* MgRh2In (Fm-3m), (110) surface plane, 8.9 Å thick film: DFT-r2SCAN work function 4.34 eV